[ωB97M-V/SMD//B3LYP-D4] second transition state in the aqueous cleavage of the B-O bond of BF2-OSi(OH)3 (a cluster model of borosilicate glass) by HF2⁻ with NH4⁺, 3 further explicit waters, etchant at 1 mol/L, its parts already together, associative path; at this point: H transfer: Wiberg bond order between the central B and the leaving O = 0.58, intrinsic atomic orbital partial charge on the central boron atom = 1.10 e, leaving O atom charge (IAO) = -0.73 e
[ωB97M-V/SMD//B3LYP-D4] first intermediate in the aqueous cleavage of the B-O bond of BF2-OSi(OH)3 (a cluster model of borosilicate glass) by HO2⁻ (keeping its O-O bond), 3 further explicit waters, etchant at 1 mol/L, associative path; at this point: adduct: Wiberg bond order between the central B and the leaving O = 0.81, intrinsic atomic orbital partial charge on the central boron atom = 1.00 e, leaving O atom charge (IAO) = -0.93 e